Computed values

Calculations on Hf2TaGe2 (P4/mbm, #127) with r²SCAN, from the optical spectrum yield a conduction-electron plasma energy of 3.62 eV. With r²SCAN, from the optical spectrum, we obtain for La2ON (R-3m, #166) a conduction-electron plasma energy of 5.23 eV. Calculations on Nb5Co (Cmmm, #65) with r²SCAN+rVV10, from the optical spectrum yield a conduction-electron plasma energy of 5.88 eV. With r²SCAN, from the optical spectrum, we obtain for Ba9In4 (I4/m, #87) a conduction-electron plasma energy of 1.48 eV. Calculations on PaP2 (P4/nmm, #129) with r²SCAN+rVV10, from the optical spectrum yield a conduction-electron plasma energy of 4.21 eV. Calculations on ScFeAl (Amm2, #38) with r²SCAN, from the optical spectrum yield a conduction-electron plasma energy of 2.40 eV. Calculations on Sr7Bi3O2 (I4/mmm, #139) with r²SCAN, from the optical spectrum yield a conduction-electron plasma energy of 1.94 eV. Calculations on TiV6Mo5 (Cmmm) with r²SCAN+rVV10, from the optical spectrum yield a conduction-electron plasma energy of 5.58 eV. Calculations on Rh5Ge3 (Pbam) with r²SCAN, from the optical spectrum yield a conduction-electron plasma energy of 2.55 eV. With r²SCAN, from the optical spectrum, we obtain for Fe3Ir (Fm-3m, #225) a conduction-electron plasma energy of 5.56 eV. With r²SCAN, from the optical spectrum, we obtain for Ti4Cd2O (C2/m, #12) a conduction-electron plasma energy of 2.04 eV. With r²SCAN+rVV10, from the optical spectrum, we obtain for Nb2Se (P4/nmm, #129) a conduction-electron plasma energy of 2.97 eV. Calculations on NbNiAs2 (Pnma) with r²SCAN, from the optical spectrum yield a conduction-electron plasma energy of 2.70 eV. Calculations on tetragonal Ta5Si3 with r²SCAN, from the optical spectrum yield a conduction-electron plasma energy of 2.61 eV. With r²SCAN, from the optical spectrum, we obtain for Sr4Pt (Cmce, #64) a conduction-electron plasma energy of 1.99 eV. Calculations on Ti3N (R-3c, #167) with r²SCAN, from the optical spectrum yield a conduction-electron plasma energy of 2.78 eV.